DFT results

Cd3SnCl8 (R-3m); r²SCAN+rVV10; cell volume per atom 25.9 Å3/atom
GaF3 (R-3c), F vacancy; r²SCAN with HSE06 band edges; photoluminescence linewidth at 300 K for recombination of a valence-band hole with the defect in charge state -1 0.95 eV
RhHfTe4 (P2/m); r²SCAN+rVV10; exfoliation energy 20.0 meV Å⁻²; exfoliation energy 82 meV per atom; exfoliation energy for a more favorable stacking order 20.8 meV Å⁻²; monolayer density of states at the Fermi level 0.33 per eV per atom; monolayer work function 4.99 eV
Heusler Cu2ZrAl, (100) slab, top layer 2 Cu, then ZrAl and, on the other side, top layer ZrAl, then 2 Cu; r²SCAN; mean surface excess energy per unit area 2.00 J/m^2; mean tensile surface stress τ (in-plane average) 3.0 N/m
Ag2In2GeS6 (Cc, No. 9), neutral sulfur vacancy defect, 4a site (0.2, 0.01, 0.8), S-rich conditions; r²SCAN; defect formation energy 1.41 eV
epsilon-GaSe, sulfur replacing selenium, at (0, 0, 0.35), Wyckoff 2g, synthesis conditions most conducive to this defect; r²SCAN+rVV10 with HSE06 band edges; formation energy at the VBM for charge state 0 0.05 eV
Y3Ni2In3 (P-62m), (11-21) surface, ending in In over Y; r²SCAN; electron work function 3.78 eV
Cu2SiSe3 (Cc, No. 9), (001) slab, top layer half a layer of Se, then 2 Se; r²SCAN; electron work function 5.66 eV
CoPt2 (I4/mmm, No. 139), (103) slab, top layer CoPt2, then CoPt2; r²SCAN; average surface stress (fxx + fyy)/2 (positive in tension) 3.0 N/m
Tl2CS3 (C2/c, No. 15), (001) slab, top layer S, then Tl, from the bulk band edges; HSE06; electron affinity 2.80 eV
Heusler YCu2In (Fm-3m), (110) surface, ending in YCu2In over YCu2In; r²SCAN; electron work function 3.62 eV
ZrRu3C (Pm-3m), (110) surface, ending in ZrRuC over 2 Ru; r²SCAN; electron work function 3.70 eV